First-principles data

| crystal | symmetry | method | result |
|---|---|---|---|
| K6InP3 | P1 | r²SCAN+rVV10 | mean atoms-in-molecules (AIM) charge on K 0.74 e; mean atoms-in-molecules (AIM) charge on In 0.53 e; mean atoms-in-molecules (AIM) charge on P -1.65 e |
| NaAlMo2O8 | C2/c | DFT-r2SCAN | mean atoms-in-molecules (AIM) charge on Na 0.91 e; mean atoms-in-molecules (AIM) charge on Al 2.61 e; mean atoms-in-molecules (AIM) charge on Mo 2.77 e; mean atoms-in-molecules (AIM) charge on O -1.13 e |